Calculated properties

monoclinic YAl5N6 in P2/m; PBE; mean atomic volume 10 A^3/atom